Simulation summary

manganese copper phosphide (MnCuP4) [No. 10] by HSE06 hybrid DFT → energy of formation 0.07 eV per atom
manganese iron selenide (MnFeSe2) [No. 115] by rVV10 → energy of formation -0.24 eV per atom
sodium magnesium copper fluoride (NaMgCuF6) [No. 149] by vdW-DF-C09 → energy of formation -2.56 eV per atom
Nb2Zr2CN3 [No. 99] by BLYP (remark: doubtful: it includes the strain energy of another functional's geometry) → energy of formation -1.21 eV per atom
gold tin antimonide (AuSnSb2) [No. 65] by PET-OMat-S (machine-learned potential) → energy of formation -0.04 eV per atom
BiGa3SeTe5 [No. 8] by DFT-LDA (remark: doubtful: it includes the strain energy of another functional's geometry) → energy of formation -0.20 eV per atom
intermetallic AgPt5 [No. 123] by MACE-MPA-0 (machine-learned potential) → energy of formation 0.01 eV per atom
rhenium nickel boride (ReNiB2) [No. 38] by TM → energy of formation -0.26 eV per atom
intermetallic BaCaSr2Au8 [No. 12] by BEEF-vdW (remark: doubtful: it includes the strain energy of another functional's geometry) → energy of formation -0.73 eV per atom
tin nickel germanide (SnNi3Ge2) [No. 191] by r2SCAN meta-GGA → energy of formation -0.19 eV per atom
intermetallic RhAuCu4 [No. 216] by DFT (PBEsol) → energy of formation 0.07 eV per atom
intermetallic CrPb2 [No. 180] by AM05 (remark: not the ground state; doubtful: it includes the strain energy of another functional's geometry) → energy of formation 0.61 eV per atom
intermetallic ZrAu4 [No. 87] by DFT (PBEsol) → energy of formation -0.47 eV per atom
intermetallic CaScCu2Ga2 [No. 164] by MACE-MPA-0 (machine-learned potential) → energy of formation -0.45 eV per atom
V3Ta2C2N3 [No. 156] by r2SCAN meta-GGA → energy of formation -0.86 eV per atom
TlKH2Br4 [No. 97] by r2SCAN meta-GGA → energy of formation -0.98 eV per atom
zirconium titanium vanadium nitride (Zr2TiVN4) [No. 156] by HSE06 hybrid DFT → energy of formation -1.47 eV per atom
Cs2SICl3Br2 [No. 42] by DFT-LDA → energy of formation -1.27 eV per atom
silver actinium lanthanum selenide (Ag2AcLaSe4) [No. 10] by DFT (PBEsol) → energy of formation -1.20 eV per atom
CaOBr [No. 12] by r2SCAN+D3(BJ) → energy of formation -2.34 eV per atom
intermetallic In2SnBi2 [No. 12] by optB86b-vdW (remark: doubtful: it includes the strain energy of another functional's geometry) → energy of formation 0.02 eV per atom
cesium barium tin telluride (Cs2BaSn2Te4) [No. 12] by MACE-MPA-0 (machine-learned potential) → energy of formation -0.94 eV per atom
AlIn3PSb3 [No. 38] by rVV10 → energy of formation -0.12 eV per atom
intermetallic Ti2TaSn [No. 63] by optB88-vdW → energy of formation -0.26 eV per atom
MgCdZn2S4 [Amm2] by r2SCAN meta-GGA → energy of formation -1.07 eV per atom
intermetallic Ru3Ir [No. 25] by DFT-LDA → energy of formation -0.05 eV per atom
yttrium germanide (Y3Ge2) [No. 166] by DFT-LDA → energy of formation -0.56 eV per atom
barium strontium cadmium fluoride (BaSrCdF6) [No. 44] by r2SCAN+SOC → energy of formation -3.59 eV per atom
SnHfO3 [R3m] by r2SCAN meta-GGA → energy of formation -2.79 eV per atom
GaAlB2Sb4 [Amm2] by DFT-LDA → energy of formation 0.28 eV per atom
TiSi4TaC6 [No. 156] by N12 → energy of formation -0.04 eV per atom
intermetallic Mg4ZnAl [No. 97] by PET-OMAD-S (machine-learned potential) → energy of formation -0.02 eV per atom